DD-RSH-CAM predicts that Seᵢ in rhombohedral Ba₂SeS (space group R3̄m, rhombohedral) has a (0/2+) CTL above the VBM of 0.99 eV, a (0/2+) CTL below the CBM of 2.60 eV, a (2-/0) CTL above the VBM of 3.18 eV and a (2-/0) CTL below the CBM of 0.41 eV.